First-principles data

A neutral missing Ru atom (next to 12 Mn, 3 Nb and 1 Ru) in NbMn₈Ru₃ [P3m1] (36-atom supercell) was studied in r2SCAN, where its density of states within about 0.4 eV of the Fermi energy equals 1.093 states/eV per atom.
Within HISS, the UPS (100) surface [P4/nmm] (3.7 Å slab) is found to have a largest local magnetic moment (spin contribution) of 2.328 Bohr magnetons.
Within HSEsol, the Pt₂AuCu (112̄0) surface [P6₃/mmc] (6.9 Å slab) (remark: doubtful) is found to have a density of states within about 0.2 eV of the Fermi energy of 0.276 states/eV per atom.
A neutral missing Ga atom (4-fold site) in YZn₂Ga₂ [P4/nmm] (30-atom supercell) was studied in vdW-DF2, where its density of states within about 0.4 eV of the Fermi energy equals 0.324 states/eV per atom.
the Co₂AgAl₃ (110) surface [P4/mmm] (10.0 Å slab) was studied in PBEsol, where its surface energy σ equals 1.9 J m⁻².
Ga₈PAs₆Sb [Cm] was studied in TM, where its calculated width of the largest electronic gap close to EF equals 0.417 eV and its calculated occupied-unoccupied gap equals 0.417 eV.
Within r2SCAN+D3(BJ), Ir₂AuZn₃ [P2/m] is found to have a volume per atom of 14 Å³/atom.
A neutral Be-on-Cu antisite in BeCu2Cl4 [I-42m] (35-atom cell, from the pure elements) was studied in BEEF-vdW (remark: doubtful: it includes the strain energy of another functional's geometry), where its ΔEf equals 1.0 eV.
A neutral missing O atom in a sheet of CaOCl (24-atom supercell) was studied in MS0, where its ionisation energy equals 7.7 eV.
A thin film exposing the (101̄0) face of Na₃Ba₃As₂Bi (thickness: approx. 7 Å, indexing: ordered cell) was studied in r2SCAN, where its electron affinity (EA) equals 1.8 eV.
GaAlNSb [Cc] was studied in r2SCAN, where its volume per atom equals 18 Å³/atom.
Pb on the Sn site (site 4 of 5) in Sn₅Ge₄Si [C2] (sublattice concentration 1/15) was studied in r2SCAN, where its a equals 6.098 Å, its b equals 30.73 Å, its cell length c equals 4.312 Å, its average distance from the impurity site to the 4 nearest atoms equals 2.712 Å and its relative change in volume per atom equals 0.671 %.